First-principles data

Crystal, Symmetry, Case, Theory, Remark, Result
diamond cubic elemental silicon, -, "interstitial Sc atom (Sc_i), spin magnetic moments of 1 and 2 μB in charge states +2 and +1, respectively", HSE, "the spin is unsure; from an extrapolated curve; such barriers missed their lab check, and real ones can be far lower", "electron capture barrier E_b (classical, CCD, initial charge state q = +2) 1.38 eV; classical barrier for hole capture at charge state +1 (configuration-coordinate diagram) 1.20 eV"
wurtzite ZnO, P63mc, "Mn on Zn's site, net spin 4 μB at charge +1 and 5 μB at charge 0", HSE, "the carrier changes its orbital on the way; from an extrapolated curve; such barriers missed their lab check, and real ones can be far lower", "electron capture barrier E_b (classical, CCD, initial charge state q = +1) 0.01 eV; classical barrier for hole capture at charge state 0 (configuration-coordinate diagram) 0.00 eV"
monoclinic HfO2, P21/c, "Pb on Hf's site, net spin 0 μB at charge 0 and 1 μB at charge -1", HSE, "one charge is never the lowest (negative U); from an extrapolated curve; such barriers missed their lab check, and real ones can be far lower", "electron capture barrier E_b (classical, CCD, initial charge state q = 0) 0.32 eV"
alpha-germanium, -, "Ag at a substitutional site (Ag_Ge), spin magnetic moments of 2 and 1 μB in charge states -1 and -2, respectively", r²SCAN, "the spin is unsure; the carrier changes its orbital on the way; such barriers missed their lab check, and real ones can be far lower", "electron capture barrier E_b (classical, CCD, initial charge state q = -1) 0.01 eV; Marcus activation energy for electron capture by the defect in charge state -1 0.01 eV; hole capture barrier from Marcus theory (initial charge state -2) 0.78 eV"
HfSiO4, I41/amd, "P on Si's site, net spin 1 μB at charge 0 and 0 μB at charge -1", DD-r2SCAN, "one charge is never the lowest (negative U); it has rearranged away from the named sites; one vibration describes it poorly; such barriers missed their lab check, and real ones can be far lower", "electron capture barrier E_b (classical, CCD, initial charge state q = 0) 0.13 eV; Marcus activation energy for electron capture by the defect in charge state 0 0.00 eV; classical barrier for hole capture at charge state -1 (configuration-coordinate diagram) 2.38 eV; hole capture barrier from Marcus theory (initial charge state -1) 0.71 eV"
alpha-aluminum(III) oxide, -, "P at the O position (P_O), total magnetization (μB): 0 for q = +3, 1 for q = +2, metastable minimum for q = +2", HISS, "it has rearranged away from the named sites; one charge is never the lowest (negative U); one vibration describes it poorly; such barriers missed their lab check, and real ones can be far lower", "electron capture barrier E_b (classical, CCD, initial charge state q = +3) 2.00 eV; Marcus activation energy for electron capture by the defect in charge state +3 0.70 eV; hole capture barrier from Marcus theory (initial charge state +2) 1.73 eV"
β-trisilicon tetranitride, -, "Zn at the Si position (Zn_Si), spin magnetic moments of 1 and 2 μB in charge states +1 and 0, respectively", HISS, "the spin is unsure; a lower electronic state was found; one vibration describes it poorly; the carrier changes its orbital on the way; such barriers missed their lab check, and real ones can be far lower", "electron capture barrier E_b (classical, CCD, initial charge state q = +1) 1.32 eV"
baddeleyite (zirconium(IV) oxide), -, "Ca at the Zr position (Ca_Zr), spin magnetic moments of 0 and 1 μB in charge states 0 and -1, respectively", HSE, "one charge is never the lowest (negative U); the carrier changes its orbital on the way; one vibration describes it poorly; the host also self-traps holes; such barriers missed their lab check, and real ones can be far lower", classical barrier for hole capture at charge state -1 (configuration-coordinate diagram) 0.77 eV
α-quartz silicon(IV) oxide, -, "vacancy–As complex (V_O–As_Si), spin magnetic moments of 1 and 0 μB in charge states 0 and -1, respectively", HSE, "such barriers missed their lab check, and real ones can be far lower", "electron capture barrier E_b (classical, CCD, initial charge state q = 0) 0.14 eV; Marcus activation energy for electron capture by the defect in charge state 0 0.12 eV; hole capture barrier from Marcus theory (initial charge state -1) 2.32 eV"
monoclinic indium gallium zinc oxide, #10, "vacancy–Mg complex (V_O–Mg_Zn), cation-ordered structure, O site coordinated by 3 In + 1 Zn (mean distance 2.12 Å), total magnetic moment 0 μB for q = +2 and 1 μB for q = +1", HISS, "one charge is never the lowest (negative U); the pair isn't bound at some charges; from an extrapolated curve; such barriers missed their lab check, and real ones can be far lower", "electron capture barrier E_b (classical, CCD, initial charge state q = +2) 0.02 eV; Marcus activation energy for electron capture by the defect in charge state +2 0.03 eV; hole capture barrier from Marcus theory (initial charge state +1) 1.18 eV"
wurtzite gallium mononitride, -, "vacancy–Mn complex (V_Ga–Mn_Ga), spin magnetic moments of 4 and 5 μB in charge states +1 and 0, respectively", DD-r2SCAN, "the spin is unsure; from an extrapolated curve; such barriers missed their lab check, and real ones can be far lower", "electron capture barrier E_b (classical, CCD, initial charge state q = +1) 0.95 eV; classical barrier for hole capture at charge state 0 (configuration-coordinate diagram) 0.11 eV"
monoclinic hafnium zirconate, #7, "Mn at the Hf position (Mn_Hf), spin magnetic moments of 3 and 4 μB in charge states 0 and -1, respectively", r²SCAN, "from an extrapolated curve; such barriers missed their lab check, and real ones can be far lower", "electron capture barrier E_b (classical, CCD, initial charge state q = 0) 0.41 eV"
4H-SiC, P63mc, "vacancy of C next to a vacancy of C, on the hexagonal site of C and the quasi-cubic site of C, net spin 1 μB at charge +3 and 0 μB at charge +2", HSE, "the pair isn't bound at some charges; one vibration describes it poorly; such barriers missed their lab check, and real ones can be far lower", classical barrier for hole capture at charge state +2 (configuration-coordinate diagram) 0.02 eV; hole capture barrier from Marcus theory (initial charge state +2) 0.01 eV
beta-gallium sesquioxide, -, "Cr at the Ga position (Cr_Ga), at the Ga site with 6 O neighbors (average distance 2.00 Å), spin moment 1 μB in the +2 charge state and 2 μB in the +1 charge state, with the +2 charge state in a metastable structure", HISS, "may be a broken-symmetry spin state; the carrier changes its orbital on the way; from an extrapolated curve; such barriers missed their lab check, and real ones can be far lower", "electron capture barrier E_b (classical, CCD, initial charge state q = +2) 1.70 eV"
zinc-blende SiGe, #216, "W at the Si position (W_Si), alloy with ordered site occupancy, spin-only moment 2 μ_B at charge state 0, 1 μ_B at charge state -1", r²SCAN, "the same atoms are lower as another defect; the spin is unsure; one charge would lose its carrier to a band; such barriers missed their lab check, and real ones can be far lower", "electron capture barrier E_b (classical, CCD, initial charge state q = 0) 0.07 eV; Marcus activation energy for electron capture by the defect in charge state 0 0.07 eV"